DFT (PBEsol) run on ScAgTiS4 (Imma) finished: formation energy per atom = -1.32 eV per atom